Compound	Symmetry	Theory	Enthalpy of formation [eV/atom]	observed
RuBr$_3$	Pmmn	r2SCAN+rVV10	-0.41	RuBr3 (phase not stated): formation enthalpy = -138 kJ/mol (298.15 K)
Y6ZnTe2	Pnma	r2SCAN+rVV10	-0.81	-
Cr$_3$Se$_2$S$_2$	C2/m	DFT (r2SCAN)	-0.91	-
YScMg$_4$	Immm	DFT (r2SCAN)	-0.03	-